Computed values

| crystal | symmetry | case | theory | remark | maximum atom-resolved spin moment [μB] |
|---|---|---|---|---|---|
| ordered Ba0.5Sr0.5TiO3 | Amm2, #38 | substitutional nitrogen on the oxygen site (site 2 of 4), 16.7% N doping | PBE | doubtful | 0.254 |
| ordered PbZr0.5Ti0.5O3 | Pm, #6 | substitutional nitrogen on the oxygen site (next to 2 Zr), sublattice concentration 1/18 | PBE | doubtful | 0.478 |